Simulation summary

## AgAu$_3$Bi$_4$Cs$_8$ (C2/m, #12)
HSE results
remark: doubtful: it includes the strain energy of another functional's geometry
mixing energy relative to Cs$_2$AuBi and Cs$_2$AgBi in the Cmcm structure: 0.944 meV per atom